Calculated properties

[PBEsol on r2SCAN geometries] La on W's site in amorphous WN, mean over sites (remark: not checked against measurements; a learned potential made the glass; only 1 site gave a value; sites were chosen for an easy hop of the host's atom): binding energy of the solute–V_W pair at neighbouring sites (positive = bound) = 0.55 eV
[DD-PBE0 on HSE06 geometries] rutile TiO2, Tc_Ti center, charge -1, spin 1, about D2h symmetry, nucleus: Ti with 6 O at 1.92 to 1.98 Å, 3.6 Å from the atom with the most spin, mean of 4 alike (remark: not checked against measurements): ⁴⁷Ti QCC = 12.3 MHz
[r2SCAN] amorphous In-Ga-O with In:Ga = 2:1, O atom (bonded to 2 In and 1 Ga at 1.85 to 2.12 Å), non-defective cell, melt-quench realization 5 (remark: such values missed their lab check; a learned potential made the glass): electric quadrupole coupling constant C_Q of the O-17 nucleus = 5.56 MHz, quadrupolar asymmetry parameter ηQ = 0.22
[HISS] monoclinic ZrO2, C_i center, spin state with total moment 1 μB for defect charge +3 and 0 μB for defect charge +2, metastable form of the defect at charge +3 (remark: one charge is never the lowest (negative U); this method missed its lab check): charge-state transition level (+2/+3) referenced to the VBM = 1.45 eV, charge-state transition level (+2/+3) under the CBM = 4.68 eV